Computed values

A Ga-for-As substitution (Ga_As) in AsNi2 in Fm-3m (25% Ga) was studied in LDA, where its near-Fermi-level density of states (DOS, window half-width ≈ 0.4 eV) equals 0.678 states/eV per atom.

Within HSE12s, a (110)-oriented surface of RuSnTiV in F-43m (8.9 Å film) is found to have a theoretical electronic band gap of 0.0 eV.

A Zn-for-Ag substitution (Zn_Ag) (3-fold site) in Ag3Ca2O6Ru in C2/m (1 in 9) was studied in PBEsol (remark: not the ground state), where its energy of substitution equals -1.5 eV.

The neutral Fe vacancy (V_Fe) (site 2 of 4) in Th2Zn17-type Fe17N3Y2 (44-atom cell, from the pure elements) was studied in SevenNet-0 (machine-learned potential), where its ΔEf equals 1.1 eV.

Within r2SCAN, neutral C at an interstitial site (C_i) in FeSi2Zr2 in C2/m (30-atom cell) is found to have a maximum host-atom displacement Δr_max of 0.228 Å.

A (110) slab of Al5Cu (about 9 Å thick ({111} on the underlying cubic axes), with Ga for the outermost Al) was studied in HSEsol, where its vacuum work function equals 4.1 eV.

A (010)-oriented surface of Ga2O7V2 in C2/m (4.3 Å film) was studied in r2SCAN, where its mean distance to the closest neighbouring atom equals 1.824 Å, its vertical distance between the film's topmost and bottommost nuclei equals 3.046 Å and its separation of the closest pair of atoms equals 1.772 Å.

Within r2SCAN, ordered Sn0.2Ge0.8Se0.1S0.5Te0.4 in Amm2 is found to have an average nearest-neighbor distance for sulfur atoms of 2.408 Å.

Within PBEsol, InLaPd in P31m is found to have a near-Fermi-level density of states (DOS, window half-width ≈ 0.4 eV) of 0.681 states/eV per atom.

Within RS-DDH, a Se-for-Br substitution (Se_Br) (3-fold site) in Ba4Br5Sb in C2/m (1 in 15) (remark: doubtful) is found to have a theoretical largest Eg near the Fermi energy of 1.552 eV.

trimolybdenum phosphide in C2 was studied in r2SCAN, where its lattice constant a equals 10.92 Å, its b equals 9.800 Å and its lattice constant c equals 4.817 Å.

A neutral Cu interstitial in Au5Ag2Cu in C2/m (32-atom cell, from the pure elements) was studied in HSE06 (remark: doubtful: it includes the strain energy of another functional's geometry), where its ΔEf equals 2.0 eV.

A (11-20)-oriented surface of AsBaO6V in P312 (5.0 Å film) was studied in r2SCAN, where its ionization energy equals 8.0 eV.

The neutral Te vacancy (V_Te) (site 7 of 7) in Cd5MgTe7Zn in R3m (42-atom cell, from the pure elements) was studied in PET-MAD-S 1.6 (machine-learned potential), where its ΔEf equals 2.9 eV.

Co3MoTi4 in P4/mmm was studied in PBEsol, where its near-Fermi-level density of states (DOS, window half-width ≈ 0.4 eV) equals 1.004 states/eV per atom.

Within r2SCAN, a (100) slab of strontium tellurate (about 8 Å thick, with Se for the outermost O) is found to have an ionization energy of 6.1 eV.

AlSZr3 in Cmcm was studied in TM, where its near-Fermi-level density of states (DOS, window half-width ≈ 0.4 eV) equals 0.689 states/eV per atom.

Within PBEsol, ordered KTe0.5S1.5 in P21/c is found to have a ΔEf of -0.7 eV per atom.

Within r2SCAN, the (101) surface of Ba3Mg2 in P4/mmm (8.4 Å film) is found to have a vacuum work function of 2.6 eV.

Within PBE0, In2Ga2P3As in Fmm2 is found to have a theoretical largest Eg near the Fermi energy of 2.069 eV and a theoretical HOMO-LUMO gap of 2.069 eV.

Within r2SCAN, a (101)-oriented surface of RhRuZr4 in P4/mmm (9.4 Å film) is found to have a near-Fermi-level density of states (DOS, window half-width ≈ 0.2 eV) of 0.798 states/eV per atom.

Hf2NiSi2 in C2/m was studied in r2SCAN+rVV10, where its ΔEf equals -0.9 eV per atom.

Within PET-OMat-S (machine-learned potential), a Sr-for-Sc substitution (Sr_Sc) in IrO6Sc2 in P42/mnm (1 in 8) is found to have an energy of substitution of 3.8 eV.

Within PBEsol, FeGa5Ru4 in P4/mmm is found to have an elastic stiffness c13 of 169.6 GPa, an elastic stiffness c33 of 311.2 GPa, an elastic stiffness c44 of 121.0 GPa, a largest local magnetic moment (spin contribution) of 1.252 μ_B, a Hill-averaged Poisson ratio of 0.298 and an isotropic aggregate VP of 5.631 km s⁻¹.